First-principles data

We ran r2SCAN meta-GGA on an O vacancy holding one H in amorphous In-Hf oxide (In:Hf = 5:1) (n = 10 electron-trap sites, EF = E_CBM) (remark: a learned potential made the glass; not checked against measurements) and found that its fraction of sites with thermodynamically stable charge state +1 is 100 %.